Computed values

HfO₂(001) (monoclinic, hydroxylated, bridging OH at 7.6 nm⁻²), surface Hf atom (bonded to 6 O, and to Cl of the adsorbate; 1.1 Å below the adsorbate-free surface's top heavy atom) beside the adsorbed product of the step O-H* + HfCl4 → O-HfCl3* + HCl, at a coverage of 0.95/nm²; HSE06 ΔSCF on r2SCAN+rVV10 geometries (remark: its lab check passed, but had no case like this; its calibration, in a metal, may not carry over; the product may have lower forms; less sure for a transition metal in a compound); core-level Hf 4f7/2 binding energy (from the vacuum level of the adsorbate-free surface, calibrated to one measured line): 21.36 eV